Calculated properties

Q: What does PBEsol give for a (001)-oriented surface of α-WSi2 (film thickness 7.8 Å)?
A: The WF is 4.56 eV.
In experiments on WSi2 (I4/mmm), the work function is 4.7 eV (approximate mid-value of reported values).

Q: What does rev-vdW-DF2 give for a 2D form of CdI2-type FeBr2 (layer count 5)?
A: The WF is 5.42 eV.

Q: What does PBE give for a (001)-oriented surface of NbPS (Immm) (film thickness 12.0 Å)?
A: The WF is 5.07 eV.

Task: estimate the PBE+D4 result for a (10-11)-oriented surface of rhombohedral Bi (R-3m) (film thickness 15.1 Å).
Answer: WF 4.15 eV
Experimentally, Bi (R-3m) has a work function of 4.22 eV (photoelectric).